Zr substituted for Cu at the (211) twin boundary of θ-phase CuAl2, solute concentration at the boundary of 1 atom/0.74 nm²
functional: RPBE
remark: not checked against measurements; a lower, rearranged form isn't counted; the solute relaxes over 1 Å off that site
min E_seg vs. substitutional solute in bulk CuAl2 (E_seg < 0: segregation favored): -0.98 eV